Within PBEsol + Boltzmann transport, Ta3B4 in Immm (remark: the same calculation in r2SCAN missed its lab check) is found to have a phonon-limited resistivity at 373 K (along a) of 9.92 μΩ cm, a phonon-limited resistivity at 373 K (along b) of 12.9 μΩ cm, a phonon-limited resistivity at 373 K (along c) of 14.3 μΩ cm and a phonon-limited resistivity at 373 K (averaged over directions) of 12.1 μΩ cm.